1. Bi₂TeO₆ in Ccce, No. 68: r²SCAN+D3(BJ)-ATM average ε_∞ 5.465, zero-frequency electronic refractive index (directional average) 2.338
2. Rb₂SeI₆ in Fm3̄m, No. 225: DFT-PBEsol (remark: doubtful) average ε_∞ 7.441, zero-frequency electronic refractive index (directional average) 2.728
3. Cs₂Rb₃AgO₂Te in Pmm2, No. 25: DFT-r2SCAN average ε_∞ 3.338, zero-frequency electronic refractive index (directional average) 1.827
4. SiSbSe₃ in R3̄, No. 148: r²SCAN+D3(BJ) (remark: doubtful) average ε_∞ 11.08, zero-frequency electronic refractive index (directional average) 3.329